Computed values

Within ωB97M-V//ωB97X-D3(BJ), gaseous W(CO)2(N2) (name: dicarbonyl(dinitrogen)tungsten) is found to have a W 6s character of the excess-electron orbital in the relaxed anion of 47 %, a W 5d character of the excess-electron orbital in the relaxed anion of 8 %, a C 2s character of the excess-electron orbital in the relaxed anion of 7 %, a C 2p character of the excess-electron orbital in the relaxed anion of 6 %, an excess-electron orbital weight outside the occupied free-atom shells (relaxed anion) of 26 % and an RMS radius of the excess-electron orbital in the relaxed anion of 2.1 Å.

Within ωB97M-V//ωB97X-D3(BJ), gaseous WF2(OH) (name: difluoro(hydroxo)tungsten) is found to have a W 6s character of the excess-electron orbital in the relaxed anion of 49 %, a W 5d character of the excess-electron orbital in the relaxed anion of 42 %, an excess-electron orbital weight outside the occupied free-atom shells (relaxed anion) of 6 % and an RMS radius of the excess-electron orbital in the relaxed anion of 2.1 Å.